Simulation summary

Compound  Symmetry  Case  Functional  Remark  Result
cubic GaFeMn2 (1 1 0)  -  4.0-Å-thick slab  HSE06 hybrid DFT  -  calculated E_gap 0.00 eV
AlPt3Fe2  Cmmm  -  DFT (PBEsol)  -  unit-cell parameter a 3.882 Å; unit cell dimension b 11.67 Å; cell parameter along the c axis 7.245 Å; theoretical density 14.66 g/cm³; mean distance to the closest neighbouring atom 2.628 Å; minimum interatomic distance 2.619 Å
yttrium hexaboride  Pm-3m  substitutional tantalum on the yttrium site, substitution level 1/4  DFT (PBEsol)  -  density of states within about 0.4 eV of the Fermi energy 0.176 states/eV per atom
Ti2PS2  R-3m  two-dimensional crystal, layer number N = 1  r2SCAN+D3(BJ)  -  mean distance to the closest neighbouring atom 2.431 Å; z_max − z_min of the atomic positions 5.727 Å; unit-cell parameter a 3.438 Å
RhK2Rb2O4  C2/m  substitutional chromium on the rhodium site, substitution level 1/4  DFT (PBEsol)  doubtful: the moment doesn't fit the electron count, so bands are partly filled on this k-mesh  total spin moment per cell 8.699 Bohr magnetons; largest single-site spin moment (m_max) 1.311 Bohr magnetons
Al6TiSc  P4/mmm  -  HSE06 hybrid DFT  -  density of states within about 0.4 eV of the Fermi energy 0.326 states/eV per atom
Zn2AuMn (1 0 0)  I-4m2  4.0-Å-thick slab  HSE12s  -  WF 4.02 eV
aluminum diboride  P6/mmm  substitutional iridium on the aluminum site, substitution level 1/24  r2SCAN meta-GGA  doubtful  substitutional energy 0.91 eV